| Crystal | Space group | Case | Functional | Remark | Result |
|---|---|---|---|---|---|
| MoIrZn₂ | #99 | - | DFT (r2SCAN) | - | Ir quadrupolar coupling constant CQ (absolute value) 17.6 MHz; highest-frequency Ir NQR line 8.78 MHz |
| La₆Ge₃S₁₄ | #143 | conduction electrons | HSE06+SOC | - | 300 K Seebeck coefficient when doped to 1e+21 carriers per cubic centimeter -24 uV/K |
| La₂CoCu | #123 | - | r²SCAN+SOC | - | orbital moment μL of La for spins parallel to the a axis -0.011 μB |
| V2CoPt | P4/mmm | - | r²SCAN+SOC | - | magnetocrystalline anisotropy K 0.032 MJ/m³; magnetic anisotropy energy (MAE) 0.0034 meV per magnetic atom |
| MnIn₂Se₂S₂ | #5 | - | r²SCAN+rVV10 | - | Mn RMS displacement per axis at 0 K 0.052 Å; In RMS displacement per axis at 0 K 0.043 Å; Se RMS displacement per axis at 0 K 0.046 Å; S RMS displacement per axis at 0 K 0.055 Å |
| Zn2Sn2Sb3As | C2 | - | r²SCAN+rVV10 | - | root-mean-square displacement of zinc atoms along a at 298 K 0.122 Å; root-mean-square displacement of zinc atoms along b at 298 K 0.123 Å; rms thermal displacement of Zn atoms parallel to c at 298 K 0.123 Å; root-mean-square displacement of tin atoms along a at 298 K 0.105 Å; root-mean-square displacement of tin atoms along b at 298 K 0.108 Å; rms thermal displacement of Sn atoms parallel to c at 298 K 0.108 Å |
| HfTiMoCo | #216 | - | r²SCAN+SOC | - | magnetocrystalline anisotropy K 1.89 MJ/m³; magnetic anisotropy energy (MAE) 0.73 meV per magnetic atom |
| CsLaZnTe₃ | #63 | - | HSE06+SOC | - | Seebeck coefficient Sa of the undoped material at 900 K -338 uV/K; Seebeck coefficient along b at zero doping and T = 900 K 516 uV/K; thermopower S (undoped, c direction, 900 K) -458 uV/K |
| Tl₃Np₂O₇ | #2 | - | DFT (r2SCAN) | - | net spin moment 0.0 μ_B/atom |
| ThSiO4 | P21/c | electrons | HSE06+SOC | The electrons are so heavy that they may hop rather than move in bands, which the calculation assumes | 300 K Seebeck coefficient when doped to 1e+18 carriers per cubic centimeter -757 uV/K; 300 K Seebeck coefficient when doped to 1e+19 carriers per cubic centimeter -558 uV/K; 300 K Seebeck coefficient when doped to 1e+20 carriers per cubic centimeter -360 uV/K; 300 K Seebeck coefficient when doped to 1e+21 carriers per cubic centimeter -166 uV/K |
| Hf₂Ni₂Ir₄B | #139 | - | DFT (r2SCAN) | - | Hf-site Vzz -9.69 ×10²¹ V/m²; Hf quadrupolar coupling constant CQ (absolute value) 790 MHz; highest-frequency Hf NQR line 169 MHz |
| Pt₄Cu₇Au | #164 | 197Au Mössbauer resonance | DFT (r2SCAN) | - | gold quadrupole splitting Δ 1.00 mm/s; Au-site Vzz 9.40 ×10²¹ V/m²; Au-site field-gradient asymmetry parameter 0.00 |
| PdAu2Bi | P4/mmm | - | DFT (r2SCAN) | - | Au quadrupolar coupling constant CQ (absolute value) 195 MHz; highest-frequency Au NQR line 97.4 MHz |
| Sr₂Rh₄AuSb₃ | #115 | 197Au Mössbauer resonance | DFT (r2SCAN) | - | gold quadrupole splitting Δ 0.47 mm/s; Au-site Vzz 4.44 ×10²¹ V/m²; Au-site field-gradient asymmetry parameter 0.00 |
| Zr₂Au | #12 | - | DFT (r2SCAN) | - | Au-site Vzz -19.8 ×10²¹ V/m²; Au-site field-gradient asymmetry parameter 0.70; Au quadrupolar coupling constant CQ (absolute value) 262 MHz; highest-frequency Au NQR line 141 MHz |
| Mg₂MnTcN₄ | #3 | - | DFT (r2SCAN) | - | me* 1.40 m0 |
| La₂AuSb | #63 | - | r²SCAN+rVV10 | - | Au-site Vzz 19.3 ×10²¹ V/m²; Au-site field-gradient asymmetry parameter 0.19; Au quadrupolar coupling constant CQ (absolute value) 256 MHz; highest-frequency Au NQR line 129 MHz; Sb-site field-gradient asymmetry parameter 0.36 |
| ZrFeSi | #62 | - | r²SCAN+SOC | - | magnetocrystalline anisotropy K 0.44 MJ/m³; magnetic anisotropy energy (MAE) 0.13 meV per magnetic atom; anisotropy field 2.2 T; hardness parameter κ 1.46; theoretical (BH)_max 52 kJ/m³ |
| BaRuIrB₂ | #119 | 193Ir Mössbauer resonance | DFT (r2SCAN) | - | iridium quadrupole splitting Δ 6.42 mm/s; Ir-site Vzz 41.6 ×10²¹ V/m²; Ir-site field-gradient asymmetry parameter 0.00 |
| double perovskite Sr₂InTaO₆ | - | Mg substitutional on In, defect formation energy minimized over growth conditions | r²SCAN with HSE06 band edges | - | defect formation enthalpy with the Fermi energy at midgap -0.66 eV |
| MgMnSe₂ | #160 | - | r²SCAN+rVV10 | - | Mg RMS displacement per axis at 298 K 0.130 Å; Mn RMS displacement per axis at 298 K 0.132 Å; Se RMS displacement per axis at 298 K 0.123 Å |
| Y₅Tc₂O₁₂ | #12 | - | DFT (r2SCAN) | - | Weiss constant θ -139 K |
| C₁₂H₁₆CaK₂N₁₂O₁₆ | #12 | N-on-O antisite, 8j, frac. coords. 0.2 0.15 0.68, atomic μ fixed by the host's decomposition phases | r²SCAN+rVV10 with HSE06 band edges | - | defect formation enthalpy with the Fermi energy at midgap 1.42 eV |
| Cu₂HgSiTe₃Se | #8 | - | r²SCAN+rVV10 | - | root-mean-square displacement of silicon atoms along a at 298 K 0.100 Å; root-mean-square displacement of silicon atoms along b at 298 K 0.099 Å; rms thermal displacement of Si atoms parallel to c at 298 K 0.097 Å; root-mean-square displacement of tellurium atoms along a at 298 K 0.109 Å; root-mean-square displacement of tellurium atoms along b at 298 K 0.105 Å; rms thermal displacement of Te atoms parallel to c at 298 K 0.111 Å |
| InTa₆Cl₁₈ | #148 | - | DFT (r2SCAN) | - | atomic volume 25 Å³/atom |
| Gd0.625Sc0.375AlO3 | Pnma | random alloy | DFT (r2SCAN) | - | spin magnetisation per atom 0.00 μ_B/atom |
| Zr₂PtAuAl₂ | #187 | - | DFT (r2SCAN) | - | Pt-site Vzz 21.9 ×10²¹ V/m²; Pt-site field-gradient asymmetry parameter 0.00 |
| Fe3CoRh12 | P4/mmm | - | r²SCAN+SOC | - | magnetocrystalline anisotropy K -0.69 MJ/m³; magnetic anisotropy energy (MAE) -0.23 meV per magnetic atom |
| La₂Ag₃AuAl₄ | #115 | - | DFT (r2SCAN) | - | Au-site Vzz -10.9 ×10²¹ V/m²; Au-site field-gradient asymmetry parameter 0.00 |
| F-43m InP(100) on I-42d ZnSnAs2(100), fit 2 | - | - | r²SCAN+rVV10 with dielectric-dependent hybrid r²SCAN band edges | not checked against measurements | Ev(InP) - Ev(ZnSnAs₂) -0.56 eV; Ec(InP) - Ec(ZnSnAs₂) 0.35 eV |
| Ca2RuIrO6 | C2/m | - | DFT (r2SCAN) | - | Ru-site field-gradient asymmetry parameter 0.21 |
| Bi2TeI | R-3m | electrons | HSE06+SOC | - | 900 K Seebeck coefficient when doped to 1e+19 carriers per cubic centimeter 8 uV/K; 900 K Seebeck coefficient when doped to 1e+20 carriers per cubic centimeter -7 uV/K |